According to HSE06 with spin-orbit coupling, ZnSiO3 [Pnma] has an offset of the lowest direct bandgap above the fundamental bandgap (HSE06 hybrid functional with spin–orbit interaction) of 0.00 eV and a decrease in the HSE06 bandgap on including SOC of 0.01 eV.
At the HSE06 with spin-orbit coupling level, Cu2Al2Te3Se [C2] shows an offset of the lowest direct bandgap above the fundamental bandgap (HSE06 hybrid functional with spin–orbit interaction) of 0.00 eV and a decrease in the HSE06 bandgap on including SOC of 0.16 eV.
At the HSE06 with spin-orbit coupling level, Ga2SbP [No. 122] shows an offset of the lowest direct bandgap above the fundamental bandgap (HSE06 hybrid functional with spin–orbit interaction) of 0.09 eV and a decrease in the HSE06 bandgap on including SOC of 0.11 eV.
At the HSE06 with spin-orbit coupling level, Ag2CdGeSe4 [No. 7] shows an offset of the lowest direct bandgap above the fundamental bandgap (HSE06 hybrid functional with spin–orbit interaction) of 0.00 eV and a decrease in the HSE06 bandgap on including SOC of 0.09 eV.